[rev-vdW-DF2] Sr-Zn-Ga compound SrZnGa₂ [Cmcm], (001) slab, 13.4 Å film: D(E) averaged from about 0.2 eV below to about 0.2 eV above EF = 0.460 states/eV per atom